With DFT-r2SCAN, we obtain for dissolved Co in VN [P-6m2] (rich limits set by the pure elements or spontaneous vacancies, ignoring other compounds) (remark: this method missed its lab check; this route is in doubt) an equilibrium activation energy of diffusion by N vacancies, from its most stable site (V-rich) of 5.17 eV and an equilibrium activation energy of diffusion by N vacancies, from its most stable site (N-rich) of 13.30 eV.
Calculations on a missing Hf atom in hafnon (HfSiO4) (charge +1, spin 1/2, about C1 symmetry, nucleus: Hf with 8 O at 2.05 to 2.38 Å, 2.34 Å from the atom with the most spin) with DD-PBE0 on HSE06 geometries (remark: the state is in doubt) yield a net spin on the atom (in its Voronoi cell) of -0.010 electrons.
With LAK on r2SCAN geometries, we obtain for an In atom (bonded to 5 O; 3.84 Å from the defect) at an O vacancy (charge +2; the missing O was bonded to 3 In; nearest metals In at 2.0 Å, In at 2.3 Å, In at 2.7 Å, In at 3.2 Å and In at 3.3 Å) in a-InZnO (In:Zn = 5:1) (remark: such values missed their lab check, which had only other elements; a learned potential made the glass) a quadrupole coupling C_Q of ¹¹⁵In of -352 MHz.
With rev-vdW-DF2 + harmonic transition-state theory, we obtain for H penetration into NiSi(010) (Ni/Si termination) (axes b < a < c, 1.7 H atoms/nm², from its most stable site up to 2.15 Å deep to that 2.15 to 4.3 Å deep, no tunneling) (remark: not checked against measurements) a log10 of the rate constant in s⁻¹ (200 °C) of 10.0, a log10 of the rate constant in s⁻¹ (300 °C) of 10.6 and a log10 of the rate constant in s⁻¹ (400 °C) of 11.1.
Calculations on Ti in place of one Si atom in the top plane of the Ru/Si-terminated CsCl-type RuSi(110) surface with RPBE on rescaled rev-vdW-DF2 geometries (remark: the same calculation in rev-vdW-DF2 missed its lab check on pure metals) yield a substitution energy (Ti taken from solid Ti, Si returned to solid Si) of -0.38 eV and a segregation energy (from the like site 4.2 Å deep, negative if this site is favored) of 0.48 eV.
With optB86b-vdW, we obtain for an antiparallel bilayer of MoSi2N4 in AbBcBbA CbBaBbC stacking (stacking order: bottom → top, anions: uppercase) (remark: not checked against measurements; sensitive to the choice of valence shells) an energy relative to AbBcBbA BaAcAaB stacking of 37.79 meV per unit cell and an interlayer spacing between the facing atomic planes of 3.109 Å.
Calculations on the gas-phase dissociative electron attachment e⁻ + Ru(allyl)Br → Ru(allyl)⁻ + Br with r2SCAN-D4//ωB97X-D3(BJ) (remark: not checked against measurements; a ground state's spin is unsure; lacks the spin-orbit correction) yield a thermochemical threshold energy at 0 K of 3.49 eV.
Calculations on an unsupported (10-10) film with a thickness of 0.74 nm, made of VSi2 [P6222, #180] (11 atomic layers, symmetric Si termination, as-cut d12 = 0.64 Å to the subsurface Si layer, T = 300 K, I ∥ [1-210]) with DFT-r2SCAN (remark: not checked against measurements) yield a ballistic conductance per width (Fermi level shifted by -0.2 eV) of 3.67 G₀/nm, a ballistic conductance per width (Fermi level shifted by -0.1 eV) of 2.69 G₀/nm, a ballistic conductance per width (Fermi level shifted by +0.1 eV) of 2.87 G₀/nm and a ballistic conductance per width (Fermi level shifted by +0.2 eV) of 3.68 G₀/nm.
Calculations on H hopping between interstitial positions in RuO2 [P42/mnm, #136] (over-barrier hopping only, along [001], where diffusion is fastest) with RPBE + harmonic transition-state theory on rescaled r2SCAN geometries and vibrations (remark: not checked against measurements; run without spin, though r2SCAN would give the crystal moments) yield a log10 of the diffusivity in m²/s (100 °C) of -16.2, a log10 of the diffusivity in m²/s (400 °C) of -11.6, a log10 of the diffusivity in m²/s (800 °C) of -9.5, an activation energy of diffusion (Arrhenius slope at 400 °C) of 0.76 eV and a log10 of the diffusion prefactor D0 in m²/s (400 °C) of -5.9.
Calculations on B2H6 adsorbed on amorphous SiO2 with 4.1 OH per nm² (1.45 nm² cell) with HSE06-D3(BJ)//r2SCAN+rVV10 (remark: not checked against measurements; one patch of a glass that a learned potential made; the slab has a lower form) yield a molecular adsorption energy (negative if bound) of -0.44 eV.
With B3LYP-D4/C-PCM, we obtain for TS3 for Ge–Si bond cleavage in GeH(SiH3)F-SiH3 (SiGe cluster model) by aqueous OH⁻ (3 further explicit waters, etchant at 1 mol/L, associative path; at this point: H transfer) a Ge-Si distance (bond to the leaving group) of 4.194 Å and a magnitude of the imaginary frequency of 1049 cm-1.
Calculations on an O atom (bonded to 2 In and 1 Zn; 2.62 Å from the defect) at interstitial H (charge -1; as H on metal; nearest metals Ga at 1.8 Å, In at 2.1 Å, Zn at 2.6 Å, Zn at 2.7 Å and In at 3.0 Å) in amorphous In-Ga-Zn oxide (In:Ga:Zn = 2:1:1) with LAK on r2SCAN geometries (remark: such values missed their lab check; a learned potential made the glass; usually not the lowest form at this charge) yield a quadrupole coupling C_Q of ¹⁷O of 5.76 MHz.
Calculations on an isolated pair of neutral Sc and Zr atoms (lowest electronic state found, spin-unrestricted) with scalar-relativistic PBE0 (remark: unlike r2SCAN's) yield a net number of unpaired spins (2.2 Å apart) of 1.
With scalar-relativistic r2SCAN, we obtain for an isolated neutral Ne–Cu atom pair (lowest-energy state found, μ > 0 for Cu(δ+) polarity) a dipole moment (1 Å apart) of -4.41 D, a dipole moment (1.1 Å apart) of -4.03 D, a dipole moment (1.2 Å apart) of -3.70 D, a dipole moment (1.3 Å apart) of -3.41 D, a dipole moment (1.4 Å apart) of -3.15 D and a dipole moment (1.5 Å apart) of -2.90 D.
With harmonic transition-state theory on rev-vdW-DF2, we obtain for SiF3N(CH3)2(a) → N(CH3)2(a) + SiF3(a), CoSi(100), Co/Si termination (remark: this method missed its lab check on barriers; the saddle is mainly another motion than the bond's breaking) a log10 of the forward rate constant in s⁻¹ (200 °C) of 6.9, a log10 of the forward rate constant in s⁻¹ (300 °C) of 7.8, a log10 of the forward rate constant in s⁻¹ (400 °C) of 8.5 and a log10 of the reaction probability per collision from the gas (300 °C) of -3.1.
With r2SCAN+rVV10//rev-vdW-DF2, we obtain for the reaction Mo((CH3)3CN)2(N(CH3)2)2* + O* → Mo((CH3)3CN)2(CH3NCH2)(N(CH3)2)* + OH* on Mo(111) (remark: the same calculation in rev-vdW-DF2 missed its lab check) an activation barrier from the separately adsorbed reactants of 0.61 eV.
With HSE06 ΔSCF on r2SCAN+rVV10 geometries, we obtain for a surface Al atom (bonded to 4 O and F, and to Cl of the adsorbate; 1.7 Å below the adsorbate-free surface's top heavy atom) beside intact adsorbed ZrCl4 on amorphous Al2O3 surface at a coverage of 7.2 F atoms per nm² (adsorbed at a surface density of 0.90 × 10¹⁴ per cm²) (remark: its lab check passed, but had no case like this; one small patch, and a learned potential made the glass; the surface is metastable, as it has a lower form; a bond of the surface opens) a core-level Al 2p3/2 binding-energy shift (relative to the substrate's own line) of 0.44 eV.
Calculations on I4/mmm Pt2Si(112) roughened by a half-monolayer strip of its own atoms between two straight steps (terrace width of about 11.2 Å, 91 Å² surface unit cell) with PBEsol + Boltzmann transport (remark: the same calculation in r2SCAN missed its lab check on pure metals) yield a diffuseness 1 - p of electron scattering (share of drift momentum lost, 0 if specular) of 0.894, an added resistivity times thickness per surface of a thick film (averaged over current directions) of 26.97 μΩ cm nm, an added resistivity times thickness per surface of a thick film (current along [11-1], parallel to the steps) of 20.05 μΩ cm nm and an added resistivity times thickness per surface of a thick film (current along [1-10], across the steps) of 33.85 μΩ cm nm.
With scalar-relativistic ωB97M-V, we obtain for an isolated neutral Li–Mn atom pair (lowest electronic state found, relative to the separated-atom limit) (remark: not checked against measurements) an interaction energy (2.2 Å apart) of 0.478 eV and an interaction energy (2.4 Å apart) of 0.063 eV.
Calculations on the gas-phase dissociation ZrCl(NMe2)2⁻ → Zr(NMe2)2 + Cl⁻ with ωB97M-V//ωB97X-D3(BJ) (remark: not checked against measurements; a ground state's spin is unsure; spin-contaminated) yield a dissociation energy at 0 K of 2.27 eV.
With DFT-HSE06, we obtain for a defect pair of a monovacancy and a monovacancy in diamond-cubic Ge [Fd-3m, #227] (at the measured lattice, charge -2, spin 1, about C2h symmetry, nucleus: Ge with 4 Ge at 2.45 to 2.46 Å, 6.19 Å from the atom with the most spin, mean of 4 alike) (remark: the ground state is unsure; probably depends on the cell's size) a net spin on the atom (in its Voronoi cell) of 0.018 electrons, a net s spin on the atom (in its PAW sphere) of 0.003 electrons and a net p spin on the atom (in its PAW sphere) of 0.009 electrons.
With DFT-r2SCAN, we obtain for a-Hf0.5Zr0.5O2/a-SiO2 interface with a nearby oxygen vacancy (3-coordinated site (all Zr) in amorphous Hf0.5Zr0.5O2, 5.6 Å away from interface 1) (remark: one site in one model; not converged with the cell's size; a lower structure may be missing; the same calculation in HSE06 missed its lab check) an effective correlation energy U (charge +1) of 0.31 eV.
Calculations on an unsupported (112) thin film of I41/amd anatase TiO2 with a thickness of 6 metal-atom layers (O adatoms bound as peroxide, 1 per 29 Å² on each surface) with r2SCAN+rVV10 (remark: the same calculation in HSE06 missed its lab check; the k-mesh can miss a band edge) yield an ionisation energy (from the bulk band edge, mean of both faces) of 8.25 eV.
Calculations on aqueous-phase Si–O bond scission by H3PO4 + H3O⁺ in the SiO2 model cluster SiF3-OSi(OH)3 (associative route in 1 M pre-associated etchant with 3 extra explicit solvent waters) with LC-ωPBE-D3(BJ)/SMD//B3LYP-D4 (remark: this method missed its lab check; the change with temperature is unreliable) yield a log10 of the Eyring rate per bond in s⁻¹ (80 °C, 1 mol/L of preassociated etchant) of 3.7 and a log10 of the Eyring rate per bond in s⁻¹ (160 °C, 1 mol/L of preassociated etchant) of 3.3.